Calculated properties

Compound, Symmetry, Case, Method, Remark, Result
MgMn2F6, R-3, "(0001) slab, 20.3 Å slab", r2SCAN, doubtful: the cell's symmetry or starting geometry may have kept it from a lower structure, ionization potential 6.8 eV
ZrNi3Ge2, P6_3/mmc, "Ti_Zr, sublattice concentration 1/6", HSE06, -, substitution energy E_sub 1.1 eV
Sr2MgPt2Sn3, Cm, "Cd substituting for Sn (site 3 of 3), 1 in 12", r2SCAN, -, substitution energy E_sub 0.6 eV
B2 YbZn, -, "Au_Zn, sublattice concentration 1/16", r2SCAN, -, a 3.545 Å